{"formula": "reaction Ir(EtCp)(chd)* → Ir(chd)* + (EtCp)* on Ir(111) precovered with 3.7 NH per nm²", "case": "1.61 nm² cell, chd: 1,3-cyclohexadiene", "xc": "rev-vdW-DF2", "remark": "the layer has a lower arrangement that the search missed; the search may have missed a lower arrangement of the layer; DFT didn't follow the whole path; the saddle is mainly another motion than the bond's breaking", "Ir-C separation at the saddle point for the dissociating bond [angstrom]": 2.13, "imaginary frequency of the transition state (magnitude, rigid slab) [cm⁻¹]": 48, "net adsorbate charge at the transition state from Bader analysis [e]": -0.05, "E_ZPE(TS) − E_ZPE(IS) [eV]": -0.20}